First-principles data

compound & system & functional & remark & result \\
\hline
Mo(110) with half a monolayer of O adsorbed at three-fold hollows in a (2×1) pattern & C atom (bonded to 2 H, C and S) of intact adsorbed EtSH, coverage 0.89 per nm² & RPBE ΔSCF on r2SCAN+rVV10 geometries & its lab check passed, but had no case like this; at best metastable, as a reacted form is lower & core-level C 1s binding energy (from the Fermi level, calibrated to one measured line) 285.43 eV \\
the aqueous cleavage of the Si-H bond of Si(GeH3)(SiH3)(OH)-H (a cluster model of SiGe) by F⁻ & 3 further explicit waters, etchant at 1 mol/L, associative path & ωB97M-V/C-PCM//B3LYP-D4 & this method missed its lab check; the change with temperature is unreliable & log10 of the Eyring rate per bond in s⁻¹ (80 °C, 1 mol/L of etchant) 0.1 \\